Calculated properties

Within r2SCAN, a Zn atom (bonded to 4 O; 3.77 Å from the defect) at interstitial H (charge +1; as a hydroxyl; nearest metals Zn at 2.4 Å, Zn at 2.5 Å, Zn at 2.5 Å, In at 2.6 Å and In at 3.0 Å) in a-InGaZnO (In:Ga:Zn = 2:1:2) (remark: not checked against measurements; a learned potential made the glass; includes a lasting rearrangement of the glass; without the cell's charged background, about 0.2 eV higher per unit of positive charge; with the core hole its sign may differ) is found to have an initial-state chemical shift of the Zn 1s binding energy from its mean in the defect-free film of -0.17 eV and a defect-induced initial-state shift in the Zn 1s binding energy of the same atom of 0.17 eV.
A Zn atom (bonded to 4 O; 3.59 Å from the defect) at an O vacancy holding one H (charge +1; as H on metal; the missing O was bonded to 3 In; nearest metals In at 2.0 Å, In at 2.0 Å, In at 2.2 Å, Zn at 3.3 Å and In at 3.6 Å) in a-In-Zn-O (cation ratio In:Zn = 5:1) was studied in r2SCAN (remark: not checked against measurements; a learned potential made the glass; without the cell's charged background, about 0.2 eV higher per unit of positive charge; with the core hole its sign may differ), where its initial-state chemical shift of the Zn 1s binding energy from its mean in the defect-free film equals 0.42 eV and its defect-induced initial-state shift in the Zn 1s binding energy of the same atom equals 0.07 eV.
Within r2SCAN, a Zn atom (bonded to 4 O; 3.70 Å from the defect) at an O vacancy holding one H (charge -1; as H on metal; the missing O was bonded to 2 In, 1 Ga and 1 Zn; nearest metals In at 1.7 Å, Ga at 1.8 Å, Zn at 2.3 Å, In at 2.5 Å and Zn at 3.8 Å) in amorphous In-Ga-Zn oxide (In:Ga:Zn = 4:1:1) (remark: not checked against measurements; a learned potential made the glass; metals trap two of the electrons, and in HSE06 such forms are almost never as stable as charge +1; without the cell's charged background, about 0.2 eV higher per unit of positive charge; with the core hole its sign may differ) is found to have an initial-state chemical shift of the Zn 1s binding energy from its mean in the defect-free film of 0.25 eV and a defect-induced initial-state shift in the Zn 1s binding energy of the same atom of -0.04 eV.
Within r2SCAN, a Zn atom (bonded to 4 O; 3.60 Å from the defect) at an O vacancy holding one H (charge -1; as H on metal; the missing O was bonded to 3 Ga; nearest metals Ga at 1.7 Å, Ga at 2.0 Å, Ga at 2.2 Å, Ga at 3.0 Å and Zn at 3.3 Å) in a-InGaZnO₄ cooled at a rate of 3 × 10¹² K/s (remark: not checked against measurements; a learned potential made the glass; metals trap two of the electrons, and in HSE06 such forms are almost never as stable as charge +1; without the cell's charged background, about 0.2 eV higher per unit of positive charge; with the core hole its sign may differ) is found to have an initial-state chemical shift of the Zn 1s binding energy from its mean in the defect-free film of 0.03 eV and a defect-induced initial-state shift in the Zn 1s binding energy of the same atom of -0.31 eV.
A Zn atom (bonded to 4 O; 2.81 Å from the defect) at an O vacancy holding two H (charge +2; as one H on metal and a hydroxyl; the missing O was bonded to 2 Ga and 2 Zn; nearest metals Ga at 1.7 Å, Ga at 2.3 Å, Zn at 2.4 Å, Zn at 2.5 Å and Ga at 3.5 Å) in amorphous Ga-Zn oxide (Ga:Zn = 2:1) was studied in r2SCAN (remark: not checked against measurements; a learned potential made the glass; without the cell's charged background, about 0.2 eV higher per unit of positive charge; with the core hole its sign may differ), where its initial-state chemical shift of the Zn 1s binding energy from its mean in the defect-free film equals -0.26 eV and its defect-induced initial-state shift in the Zn 1s binding energy of the same atom equals 0.28 eV.
A Zn atom (bonded to 4 O; to 3 O without the defect; 3.98 Å from the defect) at an O vacancy (charge 0; the missing O was bonded to 1 Ga and 3 Zn; nearest metals Zn at 1.6 Å, Ga at 1.6 Å, Zn at 2.4 Å, Zn at 2.4 Å and Ga at 3.2 Å) in a-Ga-Zn-O (cation ratio Ga:Zn = 1:5) was studied in r2SCAN (remark: not checked against measurements; a learned potential made the glass; with the core hole its sign may differ), where its initial-state chemical shift of the Zn 1s binding energy from its mean in the defect-free film equals 0.53 eV and its defect-induced initial-state shift in the Zn 1s binding energy of the same atom equals -0.15 eV.
Within r2SCAN, a Zn atom (bonded to 4 O; 3.88 Å from the defect) at an O vacancy holding two H (charge 0; as two H on metals; the missing O was bonded to 3 In and 1 Ga; nearest metals Ga at 1.8 Å, In at 2.3 Å, In at 2.4 Å, In at 2.5 Å and In at 3.6 Å) in a-InGaZnO (In:Ga:Zn = 10:1:1) (remark: not checked against measurements; a learned potential made the glass; includes a lasting rearrangement of the glass; with the core hole its sign may differ) is found to have an initial-state chemical shift of the Zn 1s binding energy from its mean in the defect-free film of 0.00 eV and a defect-induced initial-state shift in the Zn 1s binding energy of the same atom of -0.34 eV.
Within r2SCAN, a Zn atom (bonded to 4 O; 2.65 Å from the defect) at interstitial H (charge -1; as a hydroxyl; nearest metals Zn at 2.4 Å, Zn at 2.4 Å, Zn at 2.6 Å, Zn at 2.7 Å and Zn at 3.2 Å) in a-Ga-Zn-O (cation ratio Ga:Zn = 1:1) (remark: not checked against measurements; a learned potential made the glass; metals trap two of the electrons; includes a lasting rearrangement of the glass; without the cell's charged background, about 0.2 eV higher per unit of positive charge; with the core hole its sign may differ) is found to have an initial-state chemical shift of the Zn 1s binding energy from its mean in the defect-free film of -0.54 eV and a defect-induced initial-state shift in the Zn 1s binding energy of the same atom of 0.27 eV.
Within r2SCAN, a Zn atom (bonded to 4 O; 2.40 Å from the defect) at interstitial H (charge +1; as a hydroxyl; nearest metals Zn at 2.3 Å, Zn at 2.4 Å, Ga at 2.5 Å, Zn at 2.8 Å and Zn at 3.0 Å) in a-Ga-Zn-O (cation ratio Ga:Zn = 1:2) (remark: not checked against measurements; a learned potential made the glass; without the cell's charged background, about 0.2 eV higher per unit of positive charge; with the core hole its sign may differ) is found to have an initial-state chemical shift of the Zn 1s binding energy from its mean in the defect-free film of -0.09 eV and a defect-induced initial-state shift in the Zn 1s binding energy of the same atom of -0.05 eV.
Within r2SCAN, a Zn atom (bonded to 4 O; 3.77 Å from the defect) at an O vacancy (charge +2; the missing O was bonded to 2 In and 2 Zn; nearest metals In at 2.4 Å, In at 2.5 Å, Zn at 2.6 Å, Zn at 2.6 Å and Zn at 3.4 Å) in a-In-Zn-O (cation ratio In:Zn = 1:5) (remark: not checked against measurements; a learned potential made the glass; without the cell's charged background, about 0.2 eV higher per unit of positive charge; with the core hole its sign may differ) is found to have an initial-state chemical shift of the Zn 1s binding energy from its mean in the defect-free film of 0.09 eV and a defect-induced initial-state shift in the Zn 1s binding energy of the same atom of 0.13 eV.
A Zn atom (bonded to 4 O; 3.60 Å from the defect) at interstitial H (charge +1; as a hydroxyl; nearest metals Zn at 2.4 Å, Zn at 2.6 Å, Ga at 2.6 Å, In at 2.8 Å and Ga at 2.8 Å) in a-InGaZnO (In:Ga:Zn = 1:1:2) was studied in r2SCAN (remark: not checked against measurements; a learned potential made the glass; without the cell's charged background, about 0.2 eV higher per unit of positive charge; with the core hole its sign may differ), where its initial-state chemical shift of the Zn 1s binding energy from its mean in the defect-free film equals 0.07 eV and its defect-induced initial-state shift in the Zn 1s binding energy of the same atom equals 0.15 eV.
A Zn atom (bonded to 4 O; 3.70 Å from the defect) at an O vacancy holding two H (charge 0; as two H on metals; the missing O was bonded to 1 In, 1 Ga and 1 Zn; nearest metals Zn at 2.1 Å, Ga at 2.2 Å, In at 2.6 Å, Ga at 2.8 Å and Zn at 3.1 Å) in a-InGaZnO (In:Ga:Zn = 1:4:1) was studied in r2SCAN (remark: not checked against measurements; a learned potential made the glass; with the core hole its sign may differ), where its initial-state chemical shift of the Zn 1s binding energy from its mean in the defect-free film equals -0.05 eV and its defect-induced initial-state shift in the Zn 1s binding energy of the same atom equals 0.01 eV.
Within r2SCAN, a Zn atom (bonded to 3 O; to 4 O without the defect; 2.01 Å from the defect) at an O vacancy (charge 0; the missing O was bonded to 2 In and 1 Zn; nearest metals In at 1.8 Å, Zn at 2.0 Å, In at 2.1 Å, In at 3.5 Å and Ga at 3.5 Å) in a-InGaZnO (In:Ga:Zn = 4:2:3) (remark: not checked against measurements; a learned potential made the glass; with the core hole its sign may differ) is found to have an initial-state chemical shift of the Zn 1s binding energy from its mean in the defect-free film of 0.54 eV and a defect-induced initial-state shift in the Zn 1s binding energy of the same atom of 0.94 eV.
Within r2SCAN, a Zn atom (neighbours O at 1.83, 1.92 and 1.93 Å; nearest metal Zn at 2.78 Å; 2.28 Å from the defect) at an O vacancy (charge +2; the missing O was bonded to 1 In and 3 Zn; nearest metals Zn at 2.3 Å, In at 2.4 Å, Zn at 2.8 Å, Zn at 2.9 Å and Zn at 3.0 Å) in a-In-Zn-O (cation ratio In:Zn = 1:2) (remark: not checked against measurements; a learned potential made the glass; without the cell's charged background, about 0.2 eV higher per unit of positive charge; with the core hole its sign may differ) is found to have an initial-state chemical shift of the Zn 1s binding energy from its mean in the defect-free film of 1.13 eV and a defect-induced initial-state shift in the Zn 1s binding energy of the same atom of 1.40 eV.
A Zn atom (bonded to 5 O; 3.53 Å from the defect) at an O vacancy (charge 0; the missing O was bonded to 3 Ga; nearest metals Ga at 1.5 Å, Ga at 1.6 Å, Ga at 2.3 Å, Ga at 3.4 Å and Ga at 3.4 Å) in a-Ga-Zn-O (cation ratio Ga:Zn = 5:1) was studied in r2SCAN (remark: not checked against measurements; a learned potential made the glass; with the core hole its sign may differ), where its initial-state chemical shift of the Zn 1s binding energy from its mean in the defect-free film equals -0.31 eV and its defect-induced initial-state shift in the Zn 1s binding energy of the same atom equals -0.05 eV.
Within r2SCAN, a Zn atom (with a share of the trapped electrons; neighbours O at 1.95, 1.98 and 2.05 Å; nearest metal In at 2.64 Å; 1.61 Å from the defect) at an O vacancy (charge 0; the missing O was bonded to 3 In and 1 Zn; nearest metals Zn at 1.6 Å, In at 2.0 Å, In at 2.0 Å, In at 2.9 Å and In at 3.1 Å) in amorphous In-Zn oxide (In:Zn = 1:1) (remark: not checked against measurements; a learned potential made the glass; with the core hole its sign may differ) is found to have an initial-state chemical shift of the Zn 1s binding energy from its mean in the defect-free film of 1.19 eV and a defect-induced initial-state shift in the Zn 1s binding energy of the same atom of 0.99 eV.
Within r2SCAN, a Zn atom (bonded to 5 O; to 4 O without the defect; 2.40 Å from the defect) at interstitial H (charge -1; as a hydroxyl; nearest metals Zn at 2.4 Å, In at 2.5 Å, In at 2.5 Å, Ga at 2.7 Å and Ga at 2.7 Å) in a-InGaZnO (In:Ga:Zn = 2:3:1) (remark: not checked against measurements; a learned potential made the glass; metals trap two of the electrons, and in HSE06 such forms are almost never as stable as charge +1; without the cell's charged background, about 0.2 eV higher per unit of positive charge; with the core hole its sign may differ) is found to have an initial-state chemical shift of the Zn 1s binding energy from its mean in the defect-free film of -0.47 eV and a defect-induced initial-state shift in the Zn 1s binding energy of the same atom of -0.30 eV.
Within r2SCAN, a Zn atom (bonded to 4 O; 3.47 Å from the defect) at an O vacancy holding one H (charge -1; as H on metal; the missing O was bonded to 2 Ga and 2 Zn; nearest metals Zn at 1.8 Å, Zn at 2.2 Å, Ga at 2.7 Å, Ga at 3.1 Å and Ga at 3.4 Å) in a-InGaZnO (In:Ga:Zn = 1:3:6) (remark: not checked against measurements; a learned potential made the glass; it may ionize in a larger cell; metals trap two of the electrons, and in HSE06 such forms are almost never as stable as charge +1; without the cell's charged background, about 0.2 eV higher per unit of positive charge; with the core hole its sign may differ) is found to have an initial-state chemical shift of the Zn 1s binding energy from its mean in the defect-free film of 0.05 eV and a defect-induced initial-state shift in the Zn 1s binding energy of the same atom of -0.30 eV.
Within r2SCAN, a Zn atom (bonded to 4 O; 3.82 Å from the defect) at an O vacancy with one H 2.8 Å away (charge -1; as H on metal; the missing O was bonded to 1 In, 1 Ga and 2 Zn; the metals nearest to the vacant site are Ga at 1.5 Å, In at 1.8 Å, Zn at 2.7 Å, Zn at 2.9 Å and Zn at 3.0 Å) in a-InGaZnO (In:Ga:Zn = 3:1:2) (remark: not checked against measurements; a learned potential made the glass; it may ionize in a larger cell; metals trap two of the electrons, and in HSE06 such forms are almost never as stable as charge +1; without the cell's charged background, about 0.2 eV higher per unit of positive charge; with the core hole its sign may differ) is found to have an initial-state chemical shift of the Zn 1s binding energy from its mean in the defect-free film of 0.40 eV and a defect-induced initial-state shift in the Zn 1s binding energy of the same atom of 0.10 eV.
A Zn atom (bonded to 3 O; to 4 O without the defect; 1.85 Å from the defect) at an O vacancy (charge 0; the missing O was bonded to 1 In and 3 Zn; nearest metals In at 1.7 Å, Zn at 1.8 Å, Zn at 2.1 Å, Zn at 2.5 Å and In at 3.3 Å) in amorphous In-Zn oxide (In:Zn = 1:3) was studied in r2SCAN (remark: not checked against measurements; a learned potential made the glass; it may ionize in a larger cell; with the core hole its sign may differ), where its initial-state chemical shift of the Zn 1s binding energy from its mean in the defect-free film equals 0.58 eV and its defect-induced initial-state shift in the Zn 1s binding energy of the same atom equals 0.74 eV.
Within r2SCAN, a Zn atom (bonded to 4 O; 3.99 Å from the defect) at interstitial H (charge -1; as H on metal; nearest metals Zn at 1.6 Å, Zn at 1.9 Å, In at 2.0 Å, Zn at 2.2 Å and In at 3.4 Å) in amorphous In-Ga-Zn oxide (In:Ga:Zn = 5:1:6) (remark: not checked against measurements; a learned potential made the glass; usually not the lowest form at this charge; without the cell's charged background, about 0.2 eV higher per unit of positive charge; with the core hole its sign may differ) is found to have an initial-state chemical shift of the Zn 1s binding energy from its mean in the defect-free film of -0.05 eV and a defect-induced initial-state shift in the Zn 1s binding energy of the same atom of -0.18 eV.
A Zn atom (bonded to 5 O; 3.41 Å from the defect) at an O vacancy (charge 0; the missing O was bonded to 1 In, 1 Ga and 2 Zn; nearest metals Zn at 1.6 Å, Zn at 1.6 Å, In at 2.0 Å, Ga at 2.3 Å and Zn at 3.3 Å) in a-InGaZnO (In:Ga:Zn = 2:1:3) was studied in r2SCAN (remark: not checked against measurements; a learned potential made the glass; with the core hole its sign may differ), where its initial-state chemical shift of the Zn 1s binding energy from its mean in the defect-free film equals -0.22 eV and its defect-induced initial-state shift in the Zn 1s binding energy of the same atom equals 0.07 eV.
A Zn atom (bonded to 4 O; 3.42 Å from the defect) at interstitial H (charge -1; as H on metal; nearest metals In at 1.8 Å, In at 1.9 Å, Zn at 2.7 Å, Zn at 3.4 Å and In at 3.4 Å) in a-InGaZnO (In:Ga:Zn = 5:1:3) was studied in r2SCAN (remark: not checked against measurements; a learned potential made the glass; usually not the lowest form at this charge; includes a lasting rearrangement of the glass; without the cell's charged background, about 0.2 eV higher per unit of positive charge; with the core hole its sign may differ), where its initial-state chemical shift of the Zn 1s binding energy from its mean in the defect-free film equals 0.04 eV and its defect-induced initial-state shift in the Zn 1s binding energy of the same atom equals -0.29 eV.
A Zn atom (bonded to 4 O; 3.02 Å from the defect) at interstitial H (charge -1; as H on metal; nearest metals Zn at 1.6 Å, In at 1.9 Å, In at 2.3 Å, Zn at 3.0 Å and Zn at 3.5 Å) in a-InGaZnO (In:Ga:Zn = 3:1:1) was studied in r2SCAN (remark: not checked against measurements; a learned potential made the glass; usually not the lowest form at this charge; without the cell's charged background, about 0.2 eV higher per unit of positive charge; with the core hole its sign may differ), where its initial-state chemical shift of the Zn 1s binding energy from its mean in the defect-free film equals -0.23 eV and its defect-induced initial-state shift in the Zn 1s binding energy of the same atom equals -0.11 eV.
Within r2SCAN, a Zn atom (bonded to 4 O; to 5 O without the defect; 2.32 Å from the defect) at an O vacancy (charge 0; the missing O was bonded to 1 Ga and 3 Zn; nearest metals Zn at 1.6 Å, Ga at 1.7 Å, Zn at 2.3 Å, Zn at 2.5 Å and In at 3.2 Å) in a-InGaZnO (In:Ga:Zn = 3:2:1) (remark: not checked against measurements; a learned potential made the glass; with the core hole its sign may differ) is found to have an initial-state chemical shift of the Zn 1s binding energy from its mean in the defect-free film of 0.20 eV and a defect-induced initial-state shift in the Zn 1s binding energy of the same atom of 0.51 eV.
A Zn atom (neighbours O at 1.88, 1.91 and 2.01 Å; H at 1.93 Å; nearest metal In at 3.14 Å; 1.93 Å from the defect) at an O vacancy holding one H (charge +1; as H on metal; the missing O was bonded to 3 In and 1 Zn; nearest metals Zn at 2.0 Å, In at 2.1 Å, In at 2.2 Å, In at 2.8 Å and In at 3.5 Å) in a-In-Zn-O (cation ratio In:Zn = 2:1) was studied in r2SCAN (remark: not checked against measurements; a learned potential made the glass; without the cell's charged background, about 0.2 eV higher per unit of positive charge; with the core hole its sign may differ), where its initial-state chemical shift of the Zn 1s binding energy from its mean in the defect-free film equals 0.67 eV and its defect-induced initial-state shift in the Zn 1s binding energy of the same atom equals 0.81 eV.